First-principles data

## CuB2C8N8, neutral C vacancy (site 1 of 3) in a sheet, 19-atom cell, from the pure elements
r2SCAN meta-GGA results
energy of formation: 2.22 eV

## Al2 Rh1 Zr6 in P-62m, hexagonal, mercury on the aluminum site, 1/6 substitution
r²SCAN+SOC results
electronic DOS in a window of about ±0.4 eV centered on the Fermi energy: 1.008 states/eV per atom

## manganese antimony telluride (MnSb2Te4) in P-1, triclinic, copper on the manganese site (site 2 of 2), 1/4 substitution
r2SCAN meta-GGA results
remark: not the ground state; doubtful: it includes the strain energy of another functional's geometry
substitution energy: 1.48 eV

## w-boron nitride, copper on the boron site, 1/24 substitution
r²SCAN-L results
remark: doubtful: it includes the strain energy of another functional's geometry
substitution energy: 7.92 eV

## Ag1 Br4 H2 Rb1(010) surface in I222, orthorhombic, d_slab = 12.1 Å
HSE06 hybrid DFT results
ionization energy: 6.82 eV

## Ge1 Pd1 S1 in Pca21, orthorhombic, phosphorus on the germanium site, 1/8 substitution
r²SCAN+SOC results
remark: doubtful: it includes the strain energy of another functional's geometry
substitution energy: 0.27 eV

## P1 S4 V1 in P-1, triclinic, neutral native sulfur interstitial, 36-atom host supercell, chemical potentials taken from the elemental phases
SevenNet-l3i5 (machine-learned potential) results
remark: doubtful: it includes the strain energy of another functional's geometry
energy of formation: 1.65 eV

## Au2 Ti1 in I4/mmm, tetragonal
PBEsol+DMFT results
largest paramagnetic-state d-shell local moment at long times: 0.424 μ_B
maximum equal-time d-shell moment: 1.688 μ_B